With r2SCAN meta-GGA, we obtain for CrPd9Ag2 in P4/mmm (remark: not the ground state) a density of states within about 0.4 eV of the Fermi level of 1.029 states/eV per atom, a spin polarisation near the Fermi level of 20.48 % and a largest spin moment on one atom of 3.337 μB. Calculations on CuRu<sub>2</sub>Ti<sub>3</sub> in P4/mmm, tetragonal with vdW-DF-C09 yield a density of states within about 0.4 eV of the Fermi level of 0.685 states/eV per atom. Calculations on Ga<sub>4</sub>Zn<sub>3</sub>AuY<sub>2</sub> in C222, orthorhombic with r²SCAN+SOC yield a density of states within about 0.4 eV of the Fermi level of 0.297 states/eV per atom. Calculations on Pd6Se7Cl in Pm (close pair) with HISS yield a density of states within about 0.4 eV of the Fermi level of 0.399 states/eV per atom. Calculations on a neutral Zr-on-Al antisite in Al<sub>3</sub>Cu<sub>2</sub>PdZr<sub>3</sub> in P31m, trigonal (supercell size: 27 atoms) with HISS yield a density of states within about 0.4 eV of the Fermi level of 0.364 states/eV per atom. Calculations on a S substitutional on C (site 2 of 4) in MoNbZr<sub>6</sub>C<sub>8</sub> in C2/m, monoclinic (1/24 substitution) with r²SCAN-L (remark: doubtful: the cell's symmetry or starting geometry may have kept it from a lower structure) yield a density of states within about 0.4 eV of the Fermi level of 0.256 states/eV per atom. Calculations on a neutral Pd vacancy defect (next to 3 Ag and 9 Pd) in AgPd<sub>4</sub> in R-3m, rhombohedral (supercell size: 35 atoms) with MS0 yield a density of states within about 0.4 eV of the Fermi level of 1.288 states/eV per atom. Calculations on Ta substituting for Ti in ScTi2Fe3 in P4/mmm (1 in 8) with r2SCAN meta-GGA yield a density of states within about 0.4 eV of the Fermi level of 0.500 states/eV per atom. Calculations on a neutral B interstitial in CaMg2Cu2 in C2/m (45-atom cell) with DFT-LDA yield a density of states within about 0.4 eV of the Fermi level of 0.450 states/eV per atom. With HSE06 hybrid DFT, we obtain for a neutral Mg-on-Cu antisite (site 2 of 2) in MgCu6Al in P-6m2 (24-atom cell) a density of states within about 0.4 eV of the Fermi level of 0.248 states/eV per atom. Calculations on NiCuCo<sub>10</sub> in Cm, monoclinic with r2SCAN meta-GGA yield a density of states within about 0.4 eV of the Fermi level of 0.825 states/eV per atom, a spin polarisation near the Fermi level of -69.04 %, a largest spin moment on one atom of 1.860 μB and an energy of mixing from Co5Ni and Co5Cu in the Amm2 structure of 9.063 meV/atom. Calculations on RhV<sub>7</sub> in Im-3m, cubic with HSEsol yield a density of states within about 0.4 eV of the Fermi level of 0.896 states/eV per atom.